K3Ni2SbO6 (space group C2/m) / r2SCAN+rVV10 / shear modulus 65 GPa / modulus of elasticity in tension 165 GPa
ZnNiSb2O5 (space group P-1) / r2SCAN+U+rVV10 / computed smallest valence-to-conduction band separation at the same k-point 2.02 eV
CaY3H8 (space group Pm-3m) / r2SCAN / density 3.63 g cm⁻³ / signed distance to the hull of all other phases (positive above) 21 meV/atom / atomisation energy per atom 3.51 eV/atom / density of states at the Fermi energy 0.26 per eV per atom
AuSnO(BO3) (space group Pnma) / r2SCAN+rVV10 / net magnetization 0.00 μB per atom
SnOF2 (space group Immm) / HSE06 / mean atomic volume 14.6 Å³/atom
YSbSe4 (space group Pc) / HSE06+D3 / computed smallest valence-to-conduction band separation at the same k-point 1.05 eV / density 5.92 g cm⁻³
Nb2V4O9 (space group P-3c1), (10-14) surface / r2SCAN / valence band maximum below the vacuum level 3.90 eV
Ni2BO4 (space group Pnma) / r2SCAN+U / shear modulus 103 GPa / modulus of elasticity in tension 261 GPa
SrMn2PtTe6 (space group P-3m1) / r2SCAN (remark: the magnetic order is undecided) / net magnetization 0.83 μB per atom
calcium diiodide (space group Pbcn) / the RPA on formation and cohesion (on r2SCAN's orbitals) / ACFDT-RPA formation energy -1.83 eV/atom / cohesive energy E_coh from ACFDT-RPA 3.14 eV/atom [expt.: CaI2 (CdI2 type, P-3m1): formation enthalpy -127.8 kcal/mol (298 K); CaI2 (P-3m1): cohesive energy 227.5 kcal/mol (298 K)]
LaPtPO (space group P4/nmm) / r2SCAN+rVV10 / formation energy per atom -2.11 eV/atom
TaFeSn4 (space group P4/nbm) / r2SCAN / net magnetization 0.00 μB per atom